Calculated properties

A F-on-O substitution (F_O) in rutile stannic oxide (P4₂/mnm) (q = +1) was studied in r2SCAN, where its off-centre shift of fluorine relative to the lattice site equals 0.02 angstrom.
F at a substitutional site (F_C) in cubic diamond (carbon) (charge state +2, 1 unpaired electron) was studied in r2SCAN, where its off-centre shift of fluorine relative to the lattice site equals 0.25 angstrom.
F on Si's site in diamond cubic Si (Fd-3m) (neutral, 1 unpaired electron, F relaxed off the site, like an interstitial beside a vacancy) was studied in r2SCAN (remark: rough, as its spin state depends on the k-points), where its off-centre shift of fluorine relative to the lattice site equals 1.04 angstrom.